Calculated properties

1. Ta₄VW [Pmmm], (2+2) SL: PET-OMAD-S (machine-learned potential) volume per atom 16.5 Å3/atom
2. Rh₂BiSbS₂ [P2₁], (4+4) SL: DFT-HSE06 volume per atom 18.7 Å3/atom
3. Mg2C [Fm-3m]: TM volume per atom 13.2 Å3/atom
4. Y₃ZrIr₂Rh₂ [P4mm], (2+2) SL: DFT-PBEsol volume per atom 18.9 Å3/atom
5. NiHgGa [P42/mmc]: PET-OMat-S (machine-learned potential) volume per atom 18.0 Å3/atom
6. LaScAl₂O₆ [P4/mmm], (1+1) SL: DFT (LDA) volume per atom 9.8 Å3/atom
7. NaLaNiCuAs2 [P-6m2], 2 + 2 superlattice: DFT-r2SCAN volume per atom 20.3 Å3/atom
8. LiSePS [Pm]: DFT-r2SCAN volume per atom 19.4 Å3/atom
9. Ti₂Pb [Cmcm]: DFT-r2SCAN volume per atom 19.1 Å3/atom
10. CdHgRu₄P₂ [C2/m], (2+2) SL: DFT-PBEsol volume per atom 15.1 Å3/atom
11. Ti₃Nb₃Si₂ [Pmm2], (1+1) SL: AM05 volume per atom 15.8 Å3/atom
12. ZrTiGe2O8 [P2/c], 2 + 2 superlattice: MACE-MPA-0 (machine-learned potential) volume per atom 11.6 Å3/atom